DFT results

We ran DFT (PBE) on H2FeSO5 (C2/c) and found that its maximum local spin moment is 3.773 μB.
We ran DFT (LDA) on the (1 1 1) face of cubic Na2Te (Fm-3m, #225) (8.4 Å film) and found that its valence band maximum below the vacuum level is 4.2 eV.
We ran DFT (LDA) on Cd replacing In (Cd_{In}) (site 1 of 2) in rhombohedral In2Al2AsSb3 (R3m, #160) (1 in 8) and found that its DOS within ~0.4 eV of EF is 0.108 states/eV per atom.
We ran DFT (PBE) on cubic V3Si and found that its a is 4.702 Å. Experiment gives V3Si (Pm-3n) a = 4.71 Å (A15, Cr3Si type).
We ran DFT (LDA) on a slab model of the (110) surface of HgTe (about 12 Å thick, with Se for the outermost Te) and found that its calculated smallest direct gap is 0.220 eV.
When orthorhombic Li3MnO2F2 (Cmmm, #65) is calculated with HSE03, the calculated width of the largest electronic gap close to EF is 4.620 eV, the calculated occupied-unoccupied gap is 4.620 eV and the maximum local spin moment is 3.707 μB.
When neutral antisite Au on the In sublattice (Au_{In}) (site 1 of 3) in rhombohedral Au2In3Sn (R3m, #160) (24-atom cell) is calculated with DFT (PBEsol), the average outward relaxation of the first-neighbor shell around the defect is 0.054 Å and the maximum host-atom displacement is 0.116 Å.
We ran DFT (PBE) on a slab model of the (0001) surface of Ag (about 14 Å thick, with Rh for the outermost Ag) and found that its electron work function is 5.3 eV.
When WAl5 (P6322) is calculated with EAM (force field), the V/N is 17 Å³ per atom.
We ran DFT (r2SCAN) on W replacing Ta (W_{Ta}) in orthorhombic AlTaO4 (Pbcn, #60) (1 in 8) (remark: doubtful) and found that its maximum local spin moment is 0.423 μB.
We ran GFN1-xTB (tight binding) on cubic ordered Si0.375Ge0.625 (P-43m, #215) and found that its shear sound speed (polycrystalline) is 3.084 km/s and its Debye temperature derived from elastic moduli is 357.7 K.
When a neutral Mg vacancy defect (Vac_{Mg}) in rhombohedral ordered Mg0.5Zn0.5O (R-3m, #166) (under -1.6% of biaxial strain in the (0001) plane ({111} on the underlying cubic axes), 28-atom cell) is calculated with DFT (PBE), the average outward relaxation of the first-neighbor shell around the defect is 0.179 Å and the maximum host-atom displacement is 0.183 Å.